wz-AlN with a cation-site In concentration of 25%, stress-free, one quasi-random Al36In12N48 cell, uniform polarization reversal through the layered hexagonal structure / r2SCAN+rVV10 (remark: not checked against measurements) / switching barrier 331.3 meV per formula unit / energy of the reversed state relative to the start, with the dopants left in place 1.3 meV per formula unit / spontaneous polarization (half the charge switched along c) 127.7 μC/cm²
wz-AlN with a cation-site Sc concentration of 41.7%, stress-free, one quasi-random Al28Sc20N48 cell, lowest unconstrained path found for polarization reversal in 48 formula units / DFT (PBEsol) (remark: not checked against measurements; its saddle is one of uniform reversal) / switching barrier 14.6 meV per formula unit
polar orthorhombic (Pca21) HfO2 with Sn on 6.25% of the cation sites, stress-free, one quasi-random Hf30Sn2O64 cell, lowest unconstrained path found for polarization reversal in 32 formula units / r2SCAN meta-GGA (remark: not checked against measurements) / switching barrier 65.7 meV per formula unit
In-doped wurtzite AlN with In on 25% of cation sites, filling adjacent (0001) planes one after another, stress-free, Al36In12N48 cell, lowest unconstrained path found for polarization reversal in 48 formula units / HSE06 on r2SCAN+rVV10 geometries (remark: not checked against measurements) / switching barrier 90.3 meV per formula unit
wurtzite AlN with Sc on 27.1% of the cation sites, stress-free, one quasi-random Al35Sc13N48 cell, lowest unconstrained path found for polarization reversal in 48 formula units / DFT-LDA (remark: not checked against measurements) / switching barrier 72.3 meV per formula unit
wz-GaN with a cation-site Y concentration of 8.33%, (0001) film at -2% biaxial strain, one quasi-random Ga44Y4N48 cell, uniform polarization reversal through the layered hexagonal structure / r2SCAN meta-GGA (remark: not checked against measurements) / switching barrier 572.6 meV per formula unit / energy of the reversed state relative to the start, with the dopants left in place 0.3 meV per formula unit
wz-AlN with a cation-site Lu concentration of 33.3%, (0001) film at +2% biaxial strain, one quasi-random Al32Lu16N48 cell, lowest unconstrained path found for polarization reversal in 48 formula units / HSE06 on r2SCAN+rVV10 geometries (remark: not checked against measurements) / switching barrier 41.4 meV per formula unit
wz-AlN with a cation-site In concentration of 16.7%, (0001) film at 0% biaxial strain, one quasi-random Al40In8N48 cell, uniform polarization reversal through the layered hexagonal structure / r2SCAN meta-GGA (remark: not checked against measurements) / switching barrier 509.8 meV per formula unit / energy of the reversed state relative to the start, with the dopants left in place 0.3 meV per formula unit / spontaneous polarization (half the charge switched along c) 130.1 μC/cm²
wz-Ga₀.₇₅Sc₀.₂₅N with a cation-site Y concentration of 16.7%, stress-free, one quasi-random Ga28Sc12Y8N48 cell, lowest unconstrained path found for polarization reversal in 48 formula units / DFT (PBEsol) (remark: not checked against measurements) / switching barrier 55.7 meV per formula unit
polar orthorhombic (Pca21) ZrO2 with Ge on 6.25% of the cation sites, stress-free, one quasi-random Zr30Ge2O64 cell, uniform polarization reversal with oxygen crossing the cation planes, through Pbcm / DFT (PBEsol) (remark: not checked against measurements) / switching barrier 143.2 meV per formula unit / energy of the reversed state relative to the start, with the dopants left in place 0.2 meV per formula unit / spontaneous polarization (half the charge switched along c) 75.8 μC/cm²
polar orthorhombic (Pca21) HfO₂ with Ca on 3.12% of the cation sites and compensating vacancies on 1.56% of the O sites, (111) film at -3% biaxial strain, one quasi-random Hf31CaO63 cell, uniform polarization reversal with oxygen crossing the cation planes, through Pbcm / DFT-LDA (remark: not checked against measurements) / switching barrier 134.5 meV per formula unit / energy of the reversed state relative to the start, with the dopants left in place 0.7 meV per formula unit / spontaneous polarization (half the charge switched along c) 64.5 μC/cm²
ZrO₂ (polar orthorhombic, No. 29) doped with Sc on 3.12% of cation sites and F on 1.56% of anion sites, stress-free, one quasi-random Zr31ScO63F cell, uniform polarization reversal with oxygen crossing the cation planes, through Pbcm / DFT (PBEsol) (remark: not checked against measurements) / switching barrier 131.4 meV per formula unit / energy of the reversed state relative to the start, with the dopants left in place 0.0 meV per formula unit / spontaneous polarization (half the charge switched along c) 65.4 μC/cm²
polar orthorhombic (Pca21) ZrO₂ with Yb on 6.25% of the cation sites and compensating vacancies on 1.56% of the O sites, stress-free, one quasi-random Zr30Yb2O63 cell, uniform polarization reversal with oxygen crossing the cation planes, through Pbcm / r2SCAN meta-GGA (remark: not checked against measurements) / switching barrier 146.9 meV per formula unit / energy of the reversed state relative to the start, with the dopants left in place 2.1 meV per formula unit / spontaneous polarization (half the charge switched along c) 67.7 μC/cm²
polar orthorhombic (Pca21) HfO₂ with Yb on 6.25% of the cation sites and compensating vacancies on 1.56% of the O sites, stress-free, one quasi-random Hf30Yb2O63 cell, uniform polarization reversal through the tetragonal structure / DFT-LDA (remark: not checked against measurements; the tetragonal structure is distorted) / switching barrier 60.4 meV per formula unit / energy of the reversed state relative to the start, with the dopants left in place 11.7 meV per formula unit / spontaneous polarization (half the charge switched along c) 52.2 μC/cm²
Ce-substituted polar orthorhombic ZrO₂ (6.25% of cation sites) with plane-by-plane dopant filling of adjacent cation planes normal to the Pca2_1 c axis, stress-free, Zr30Ce2O64 cell, lowest unconstrained path found for polarization reversal in 32 formula units / r2SCAN+rVV10 (remark: not checked against measurements; its saddle is one of uniform reversal) / switching barrier 27.8 meV per formula unit
wz-Al₀.₆₇Sc₀.₃₃N with a cation-site Ga concentration of 16.7%, (0001) film at +3% biaxial strain, one quasi-random Al24Sc16Ga8N48 cell, lowest unconstrained path found for polarization reversal in 48 formula units / HSE06 on r2SCAN+rVV10 geometries (remark: not checked against measurements) / switching barrier 49.7 meV per formula unit
wurtzite-structure ZnO containing 4.17 at.% lithium and 4.17 at.% gallium relative to total cations, stress-free, one quasi-random Zn44Li2Ga2O48 cell, uniform polarization reversal through the layered hexagonal structure / r2SCAN meta-GGA (remark: not checked against measurements) / switching barrier 107.6 meV per formula unit / energy of the reversed state relative to the start, with the dopants left in place -0.4 meV per formula unit / spontaneous polarization (half the charge switched along c) 85.0 μC/cm²
polar orthorhombic (Pca21) HfO2 with Ti on 6.25% of the cation sites, (111) film at -1% biaxial strain, one quasi-random Hf30Ti2O64 cell, uniform polarization reversal with the polar and spacer layers swapping roles / DFT (PBEsol) (remark: not checked against measurements) / switching barrier 71.0 meV per formula unit / energy of the reversed state relative to the start, with the dopants left in place 0.0 meV per formula unit / spontaneous polarization (half the charge switched along c) 57.2 μC/cm²
polar orthorhombic (Pca21) ZrO2 with Bi on 6.25% of the cation sites and compensating vacancies on 1.56% of the O sites, stress-free, one quasi-random Zr30Bi2O63 cell, uniform polarization reversal with the polar and spacer layers swapping roles / r2SCAN meta-GGA (remark: not checked against measurements) / switching barrier 39.8 meV per formula unit / energy of the reversed state relative to the start, with the dopants left in place 24.7 meV per formula unit / spontaneous polarization (half the charge switched along c) 44.2 μC/cm²
Al₀.₆₇Sc₀.₃₃N (wurtzite), O content 6.25% of anion sites, compensating cation vacancies 2.08% of cation sites, stress-free, one quasi-random Al31Sc16N45O3 cell, uniform polarization reversal through the layered hexagonal structure / DFT-LDA (remark: not checked against measurements) / switching barrier 55.5 meV per formula unit / energy of the reversed state relative to the start, with the dopants left in place 8.4 meV per formula unit
polar orthorhombic HfO₂ (space group Pca2_1) with 3.12% of the cations replaced by Gd and 3.12% by Ta, stress-free, one quasi-random Hf30GdTaO64 cell, uniform polarization reversal with oxygen crossing the cation planes, through Pbcm / DFT (PBEsol) (remark: not checked against measurements) / switching barrier 163.1 meV per formula unit / energy of the reversed state relative to the start, with the dopants left in place 0.3 meV per formula unit / spontaneous polarization (half the charge switched along c) 67.7 μC/cm²
wz-ZnO with a cation-site Be concentration of 4.17%, stress-free, one quasi-random Zn46Be2O48 cell, uniform polarization reversal through the layered hexagonal structure / r2SCAN meta-GGA (remark: not checked against measurements) / switching barrier 137.2 meV per formula unit / energy of the reversed state relative to the start, with the dopants left in place 0.0 meV per formula unit / spontaneous polarization (half the charge switched along c) 86.4 μC/cm²
polar orthorhombic (Pca21) HfO₂ with Mg on 3.12% of the cation sites and compensating vacancies on 1.56% of the O sites, (001) film at +1% biaxial strain, one quasi-random Hf31MgO63 cell, lowest unconstrained path found for polarization reversal in 32 formula units / DFT-LDA (remark: not checked against measurements; the path passes a structure below both polar states) / switching barrier 33.2 meV per formula unit
ZrO₂ (polar orthorhombic, No. 29) doped with Ta on 12.5% of cation sites and N on 6.25% of anion sites, stress-free, one quasi-random Zr28Ta4O60N4 cell, uniform polarization reversal with oxygen crossing the cation planes, through Pbcm / r2SCAN+rVV10 (remark: not checked against measurements) / switching barrier 120.1 meV per formula unit / energy of the reversed state relative to the start, with the dopants left in place 10.3 meV per formula unit / spontaneous polarization (half the charge switched along c) 65.8 μC/cm²
o-Hf₀.₅Zr₀.₅O₂ (Pca2₁, polar), (001) film at 0% biaxial strain, one quasi-random Hf16Zr16O64 cell, lowest unconstrained path found for polarization reversal in 32 formula units / r2SCAN meta-GGA (remark: not checked against measurements) / switching barrier 36.3 meV per formula unit
polar orthorhombic (Pca21) Hf0.5Zr0.5O2 with B on 6.25% of the cation sites and compensating vacancies on 1.56% of the O sites, stress-free, one quasi-random Hf15Zr15B2O63 cell, uniform polarization reversal with oxygen crossing the cation planes, through Pbcm / HSE06 on r2SCAN+rVV10 geometries (remark: not checked against measurements) / switching barrier 257.6 meV per formula unit
polar orthorhombic ZrO₂ (space group Pca2_1) with 6.25% of the cations replaced by Y and 6.25% by Nb, stress-free, one quasi-random Zr28Y2Nb2O64 cell, uniform polarization reversal with the polar and spacer layers swapping roles / r2SCAN+rVV10 (remark: not checked against measurements) / switching barrier 33.2 meV per formula unit / energy of the reversed state relative to the start, with the dopants left in place -1.5 meV per formula unit / spontaneous polarization (half the charge switched along c) 53.3 μC/cm²
polar orthorhombic Hf₀.₅Zr₀.₅O₂ (space group Pca2_1) with 12.5% of the cations replaced by La and 12.5% by Ta, stress-free, one quasi-random Hf12Zr12La4Ta4O64 cell, uniform polarization reversal with oxygen crossing the cation planes, through Pbcm / DFT-LDA (remark: not checked against measurements; the polar phase is strongly distorted) / switching barrier 122.3 meV per formula unit / energy of the reversed state relative to the start, with the dopants left in place 2.2 meV per formula unit / spontaneous polarization (half the charge switched along c) 71.7 μC/cm²
wurtzite-structure GaN containing 25 at.% zinc and 25 at.% silicon relative to total cations, stress-free, one quasi-random Ga24Zn12Si12N48 cell, uniform polarization reversal through the layered hexagonal structure / DFT-LDA (remark: not checked against measurements) / switching barrier 473.2 meV per formula unit / energy of the reversed state relative to the start, with the dopants left in place 10.7 meV per formula unit / spontaneous polarization (half the charge switched along c) 141.3 μC/cm²
wz-Al₀.₆₇Sc₀.₃₃N with a cation-site Ga concentration of 25%, stress-free, one quasi-random Al20Sc16Ga12N48 cell, uniform polarization reversal through the layered hexagonal structure / DFT-LDA (remark: not checked against measurements) / switching barrier 100.2 meV per formula unit / energy of the reversed state relative to the start, with the dopants left in place 0.5 meV per formula unit
polar orthorhombic (Pca21) HfO₂ with Gd on 6.25% of the cation sites and compensating vacancies on 1.56% of the O sites, stress-free, one quasi-random Hf30Gd2O63 cell, uniform polarization reversal with oxygen crossing the cation planes, through Pbcm / r2SCAN+rVV10 (remark: not checked against measurements) / switching barrier 159.9 meV per formula unit / energy of the reversed state relative to the start, with the dopants left in place 3.8 meV per formula unit / spontaneous polarization (half the charge switched along c) 66.9 μC/cm²
Hf₀.₅Zr₀.₅O₂ (polar orthorhombic, No. 29) doped with Nb on 12.5% of cation sites and N on 6.25% of anion sites, stress-free, one quasi-random Hf14Zr14Nb4O60N4 cell, uniform polarization reversal with the polar and spacer layers swapping roles / r2SCAN meta-GGA (remark: not checked against measurements; another path to the same state is lower) / switching barrier 68.4 meV per formula unit